DFT results

crystal	space group	theory	result
Ga2S2Te	I41md	r²SCAN+rVV10 shifted to the HSE06 gap	ordinary refractive index at 589 nm 2.65; refractive index for 589 nm light polarised parallel to the c-axis 2.67
BaO3Pd2	I41/amd	r²SCAN shifted to the HSE06 gap	ordinary refractive index at 589 nm 2.38; refractive index for 589 nm light polarised parallel to the c-axis 2.67
Bi2Li3S6Tb	C2/m	r²SCAN shifted to the HSE06 gap	refractive index along c* at a wavelength of 589 nm 2.92; n (E ∥ a, λ = 589 nm) 3.11; refractive index n along [010] at λ = 589 nm 3.12
Ba3O5Sc2Se	P4/mmm	r²SCAN shifted to the HSE06 gap	ordinary refractive index at 589 nm 2.17; refractive index for 589 nm light polarised parallel to the c-axis 2.21
GeO8Zr3	I-42m	r²SCAN shifted to the HSE06 gap	ordinary refractive index at 589 nm 2.15; refractive index for 589 nm light polarised parallel to the c-axis 2.08
antimony thiophosphate (SbPS4)	P-1	r²SCAN+rVV10 shifted to the HSE06 gap	refractive index at 589 nm nearly normal to the ac plane 2.63; n (λ = 589 nm, E at 6° to c) 2.63; n (E ∥ a, λ = 589 nm) 2.88
CuRhO2	P63/mmc	r²SCAN shifted to the HSE06 gap	ordinary refractive index at 589 nm 3.02; refractive index for 589 nm light polarised parallel to the c-axis 2.88
C10H18N8O14U	P-1	r²SCAN+rVV10 shifted to the HSE06 gap	n (λ = 589 nm, E at 30° to c) 1.58; n(589 nm) at 34° from the b axis 1.71; refractive index at 589 nm in a direction 42° from the a axis 1.77
AgCsF6Pd	P312	r²SCAN shifted to the HSE06 gap	ordinary refractive index at 589 nm 1.78; refractive index for 589 nm light polarised parallel to the c-axis 1.58
CrErO4	I4122	r²SCAN+U shifted to the HSE06 gap	ordinary refractive index at 589 nm 2.49; refractive index for 589 nm light polarised parallel to the c-axis 2.62
CaFeLaO6Sb	P1	r²SCAN+U shifted to the HSE06 gap	n (λ = 589 nm, E at 14° to c) 2.06; n(589 nm) at 17° from the b axis 2.07; refractive index n for 589 nm light polarised nearly normal to the b–c plane 2.08
BaO6PdW	P312	r²SCAN shifted to the HSE06 gap	ordinary refractive index at 589 nm 2.44; refractive index for 589 nm light polarised parallel to the c-axis 2.16